DFT results

Compound  Space group  Functional  Result
(001) TiFe2Co2Ni surface  P4/nmm  r2SCAN meta-GGA  surface energy 2.56 J m-2
Ca2AlZr3N4  P6_3/mmc  r2SCAN meta-GGA  G 75 GPa; Young modulus 190 GPa